At the PET-OMat, quasi-harmonic to first order, on a structure that the potential relaxed and DFT didn't level, Fe3TiO6 (P1) shows an average linear thermal expansion coefficient at 300 K (machine-learning potential) of 12.7 10⁻⁶/K, an average coefficient of linear thermal expansion between 300 and 1000 K from a machine-learned interatomic potential of 15.1 10⁻⁶/K, an average Grüneisen parameter at 300 K from a machine-learning potential of 1.96, a thermal pressure coefficient αK_T at 300 K (MLIP) of 6.02 MPa/K, a MLIP-predicted coefficient of thermal expansion α_a at 300 K of 11.5 10⁻⁶/K and an α_b (300 K, MLIP) of 11.5 10⁻⁶/K.
According to r2SCAN+rVV10, cubic scandium tungsten chloride ScWCl₆ (Fm-3m, No. 225) has a magnetic moment of 0.00 Bohr magnetons per atom.
At the r2SCAN+rVV10 level, trigonal zirconium(II) chloride (ZrCl₂) (P3m1, No. 156) shows a mass density of 4.23 g/cm^3, an energy relative to competing phases of 116 meV/atom, a cohesive energy E_c of 4.79 eV atom⁻¹ and a density of states at the Fermi energy of 0.27 per eV per atom.
According to DFT (r2SCAN), tetragonal magnesium cobalt germanide MgCoGe (P4/nmm, No. 129) has a mass density of 5.69 g/cm^3, an energy relative to competing phases of -1 meV/atom, a cohesive energy E_c of 3.65 eV atom⁻¹ and a density of states at the Fermi energy of 0.43 per eV per atom.
According to DFT (r2SCAN), tetragonal Ba₄Sb₂O (I4mm, No. 107) has a high-frequency dielectric constant ε_∞ (r2SCAN) of 7.94.
According to optB86b-vdW, trigonal barium bismuth antimonide BaBi₂Sb (P-3m1, No. 164) has a mean atomic volume of 32.4 Å³ per atom.
According to r2SCANh, PbGeTeO6 (P312) has a magnetic moment of 0.00 Bohr magnetons per atom.
According to hybrid DFT (HSE06), trigonal lutetium silver fluoride LuAgF₄ (P3, No. 143) has a calculated energy gap of 4.54 eV.